* cubic perovskite potassium copper fluoride: MS-PBEl density of states within about 0.4 eV of the Fermi level 0.338 states/eV per atom
* Zr6Bi2SbO6 in Fmmm: optB88-vdW density of states within about 0.4 eV of the Fermi level 0.328 states/eV per atom
* Hf2IrAl3 in P63/mmc, substitutional palladium impurity at the iridium site (Pd_{Ir}), 1 out of 6: HSE06 density of states within about 0.4 eV of the Fermi level 0.582 states/eV per atom
* Mg3ZnIn2 in P4/mmm: HSE06 density of states within about 0.4 eV of the Fermi level 0.326 states/eV per atom
* SrCrNiP2 in F222: TM density of states within about 0.4 eV of the Fermi level 0.655 states/eV per atom
* Ti3Pt2Zn in Pmma, substitutional magnesium impurity at the titanium site (Mg_{Ti}) (next to 6 Pt, 4 Ti and 2 Zn), 1 out of 12: r2SCAN+rVV10 density of states within about 0.4 eV of the Fermi level 0.650 states/eV per atom, spin polarisation near the Fermi level 11.67 %, net spin moment of the cell 6.897 μB, largest spin moment on one atom 0.684 μB
* B2 IrAl, substitutional lead impurity at the aluminum site (Pb_{Al}), Pb doping level: 3.12%: TM density of states within about 0.4 eV of the Fermi level 0.401 states/eV per atom
* D019 Ti3In in P63/mmc, Ge substituting for Ti, 1 in 18: PBEsol density of states within about 0.4 eV of the Fermi level 1.217 states/eV per atom